EtCOOH adsorbed on Si(100)-(2×1), with one Cl on each dimer atom, coverage 0.85 per nm², reacted: 1 of its O on 1 Si, 1 of its C on 1 Si, inserted into a surface bond, and in the surface 1 Si-Si bond opened by r²SCAN+rVV10 (remark: not checked against measurements; other products may be lower) => reactive chemisorption energy, gas-phase reference (negative = exothermic) -0.35 eV
Ti(NEtMe)4 adsorbed on α-cristobalite SiO2(101) with 4.9 single silanols per nm², coverage 0.61 per nm², reacted: TiC12H33N4 (with H from the surface, on O) by rev-vdW-DF2//r²SCAN+rVV10 (remark: the same calculation in r2SCAN+rVV10 missed its lab check; other products may be lower) => reactive chemisorption energy, gas-phase reference (negative = exothermic) -1.72 eV